PBEsol ΔSCF on r²SCAN+rVV10 geometries run on Ir(111)-(2×2) with 0.25 ML of O in fcc sites, surface O atom (bonded to Ir, and to C of the adsorbate; 0.8 Å above the adsorbate-free surface's top heavy atom) beside reacted CH2 (split into CH (on Ir and O) and H (on Ir)), adsorption density 0.98 nm⁻² (remark: other products may be lower) finished: core-level O 1s binding energy (from the Fermi level, calibrated to one measured line) = 531.10 eV
r²SCAN ΔSCF on r²SCAN+rVV10 geometries run on α-cristobalite SiO2(101) with 4.9 single silanols per nm², O atom (in Br2HHfO; bonded to H and Hf; donating an H bond to O) of the adsorbed product of the step O-HfBr3* + H2O → O-HfBr2(OH)* + HBr (earlier: HfBr4 binds at O-H and loses Br as HBr), coverage 0.61 per nm² (remark: its lab check passed, but had no case like this; the product may have lower forms) finished: core-level O 1s binding energy (from the vacuum level of the adsorbate-free surface, calibrated to one measured line) = 536.94 eV, core-level O 1s binding-energy shift (relative to the substrate's own line) = -1.03 eV, initial-state part of the O 1s shift (relative to the substrate's own line) = -0.71 eV, final-state (screening) part of the O 1s shift (relative to the substrate's own line) = -0.32 eV